DFT results

According to PET-MAD-S 1.6 (machine-learned potential), Sc2TiCu [P4/mmm] (-1.5% uniaxial strain along [001]) has a volume of 18.9 Å³ per atom.
According to r2SCAN, N2OTaY [P4mm, #99] (5 GPa) has a volume of 13.0 Å³ per atom.
At the PET-OMat-S (machine-learned potential) level, CoIrSi4 [P4/mmm, #123] shows a volume of 14.2 Å³ per atom.
At the PET-OMat-S (machine-learned potential) level, Ti2Fe2Rh2SiAl [P-4m2] shows a volume of 13.0 Å³ per atom.
According to HSE06, Mg4S7Sn3 [Imm2, #44] (2 GPa) has a volume of 20.3 Å³ per atom.
According to HSE06, PtCo5Al6 [Cmmm] (remark: doubtful) has a volume of 12.4 Å³ per atom.
At the PET-MAD-S 1.6 (machine-learned potential) level, GeNScTi [P-3m1, #164] shows a volume of 13.9 Å³ per atom.
According to EAM (force field), Co2NiPd [P2_1/m, #11] has a volume of 12.2 Å³ per atom.